Calculated properties

Within PBEsol, Mn4CoGa (C2/m) (remark: doubtful) is found to have a total magnetic moment per atom of 0.43 μB/atom.
Within RPA@r2SCAN, NaLiTiF6 (P312, No. 149) is found to have an E_f of -3.32 eV atom⁻¹.